ordered Ga0.875Al0.125As (#216), neutral V_Al defect, aluminum-rich environment by r2SCAN → formation energy of the unrelaxed defect 4.47 eV
Ca2CoSi2O7 (P-421m), (100) surface, ending in O over Ca by r2SCAN+U → shift of the outer O atoms toward the vacuum, relative to the slab midplane -0.28 Å
CdZnSe2 (I-42d), Cd vacancy by r2SCAN+rVV10 with HSE06 band edges (remark: further charges may be stable) → trap level Et − Ev (-/2-) 0.92 eV, trap depth Ec − Et (-/2-) 0.98 eV
YSc (Pmma), (001) surface, ending in Y over Sc by r2SCAN → shift of the outer Y atoms toward the vacuum, relative to the slab midplane -0.03 Å
Mg2VO3(10-10) surface (#164), top layer MgO, then VO by r2SCAN+U → local magnetic moment of the topmost V atoms 1.48 Bohr magnetons
monoclinic ZrO2 (P21/c), N on O's site, site 4e at 0.05 0.76 0.02, in the growth that favours it most by r2SCAN with HSE06 band edges (remark: further charges may be stable) → midgap formation energy 1.22 eV
Sr4Ti5Si4O22 (C2/m) by r2SCAN → distance between the nearest silicon and oxygen atoms 1.57 Å, distance between the nearest titanium and oxygen atoms 1.84 Å, distance between the nearest strontium and oxygen atoms 2.47 Å
PdCrTe4 (#10) by r2SCAN+rVV10 → energy per unit area required to peel a layer from the bulk 29.9 meV/Å^2, layer exfoliation energy (ΔE_exf) 137 meV/atom, exfoliation energy of the unrelaxed monolayer 39.3 meV/Å^2, density of states D(EF) of the free-standing layer 0.25 per eV per atom, monolayer WF 5.22 eV